According to RPBE ΔSCF on r2SCAN+rVV10 geometries, a surface Ru atom (bonded to 6 Al and 4 Ru, and to N of the adsorbate; 0.2 Å above the adsorbate-free surface's top heavy atom) beside reacted SiH(NMe2)3 (split into C6H18N3Si (on Ru) and H (on Ru)) on pristine RuAl(110) (coverage 1.00 per nm²) (remark: its lab check passed, but had no case like this; other products may be lower) has a Ru 3d5/2 chemical shift referenced to the substrate's own Ru 3d5/2 line of 0.22 eV.